First-principles data

Q: What does r2SCAN+rVV10 give for I41/amd ZrSiO4(100) on Pnma SrIn2O4(100)?
A: The work of separation is 1.76 J/m², the shortest distance across is 2.11 Å and the interface dipole is 1.18 eV.

Task: estimate the r2SCAN+rVV10 result for a film of Fm$\bar{3}$m Pb(100) on P4/mbm Hf$_3$Ge$_2$(100).
Answer: work of separation 2.23 J/m², shortest distance across 2.87 Å and contact potential 0.42 eV

Q: What does r2SCAN+rVV10 give for a film of Pnma Sb$_2$S$_3$(100) on Pnma MoO$_3$(100)?
A: The work of separation is 0.20 J/m², the shortest distance across is 3.00 Å and the interface dipole is -0.92 eV.

Task: estimate the r2SCAN+rVV10 result for Cu$_3$Au(111) bonded to ZnO(10$\bar{1}$0) (remark: this method failed a lab check: a work of adhesion's change between two substrates).
Answer: work of separation 1.49 J/m², work of adhesion (at most twice the metal's surface energy) 1.49 J/m² and contact angle 95 degrees

Q: What does r2SCAN+rVV10 give for a film of P4/mmm NbIr(101) on P6$_3$/mmc MgMoN$_2$(0001) (remark: this method failed a lab check: work of separation)?
A: The work of separation is 2.67 J/m².

Task: estimate the r2SCAN+rVV10 result for a film of Im$\bar{3}$m Mo(110) on Pnma YScO$_3$(100) (remark: this method failed a lab check: work of separation).
Answer: work of separation 2.00 J/m²

Q: What does r2SCAN+rVV10 give for Pnnm FeSe2(101) on I4/mcm KN3(112)?
A: The work of separation is 0.41 J/m², the shortest distance across is 2.00 Å and the interface dipole is 1.53 eV.

Task: estimate the r2SCAN+rVV10 result for a film of F$\bar{4}$3m AlSb(110) on R$\bar{3}$m CdCN$_2$(01$\bar{1}$2).
Answer: work of separation 0.59 J/m², shortest distance across 1.88 Å and interface dipole 0.41 eV

Task: estimate the r2SCAN+rVV10 result for a film of Fm$\bar{3}$m Pd(111) on R$\bar{3}$ ZnGeO$_3$(0001) (remark: this method failed a lab check: work of separation).
Answer: work of separation 1.49 J/m²

Task: estimate the r2SCAN+rVV10 result for Immm Nb3B4(001) on 4H SiC(10-10) (remark: this method failed a lab check: work of separation).
Answer: work of separation 4.73 J/m²

Q: What does r2SCAN+rVV10 give for a film of P6$_3$/mmc Be(0001) on Pm$\bar{3}$m SrTiO$_3$(110) (remark: this method failed a lab check: work of separation)?
A: The work of separation is 1.42 J/m².

Task: estimate the r2SCAN+rVV10 result for a film of I4/mcm Hf$_2$Ge(112) on C2/c Ta$_2$O$_5$(100) (remark: this method failed a lab check: work of separation).
Answer: work of separation 2.23 J/m²

Q: What does r2SCAN+rVV10 give for Cd(0001) bonded to Ti$_2$N(101)?
A: The work of separation is 2.15 J/m², the work of adhesion (at most twice the metal's surface energy) is 0.92 J/m², the contact angle is 0 degrees and the spacing is 1.95 Å.

Task: estimate the r2SCAN+rVV10 result for a film of Fm$\bar{3}$m CsF(100) on Pnma P$_2$O$_5$(100).
Answer: work of separation 0.10 J/m², shortest distance across 3.03 Å and interface dipole -0.05 eV

Q: What does r2SCAN+rVV10 give for a film of P6$_3$/mmc MnSb(10$\bar{1}$0) on Pnma SrZrO$_3$(001) (remark: this method failed a lab check: work of separation)?
A: The work of separation is 1.03 J/m².

Task: estimate the r2SCAN+rVV10 result for Au(001) bonded to YF$_3$(010) (remark: this method failed a lab check: a work of adhesion's change between two substrates).
Answer: work of separation 0.38 J/m², work of adhesion (at most twice the metal's surface energy) 0.38 J/m² and contact angle 137 degrees